First-principles data

Calculations on hexagonal TiRuAs (P-62m) with MS-PBEl yield a ΔH_f of -0.78 eV atom⁻¹. Calculations on hexagonal Na2AgAuTe2 (P-6m2) with DFT-PBEsol yield a lowest ω_opt(Γ) (< 0 if imaginary) of -25.21 cm^-1.